Simulation summary

According to DFT-LDA, the (100) surface of CdSbP [C2] (8.8 Å film) (remark: doubtful: it includes the strain energy of another functional's geometry) has a surface energy of 0.6 J m⁻².
According to DFT (PBEsol), the GaTlSe2(100) surface [I4/mcm, No. 140] (slab thickness = 11.9 Å) has a surface energy of 0.2 J m⁻².